First-principles data

formula & system & theory & remark & (+/0) charge transition level above the VBM [eV] & donor ionization energy (+/0) [eV] \\
\hline
zinc-blende GaAs & point defect $\mathrm{P_{Ga}}$, net magnetization 1 μB (q = +1), 0 μB (q = 0), metastable geometry for q = 0 & HISS & the same atoms are lower as another defect; this method missed its lab check & 1.23 & 0.49 \\